First-principles data

Ba1 In1 Pd2 Sn1 (P4/nmm), (0 0 1) slab by r²SCAN → surface energy γ 0.82 J m⁻²
Fe3Ni2 (P4/mmm), (103) surface by r²SCAN → surface energy γ 2.52 J m⁻²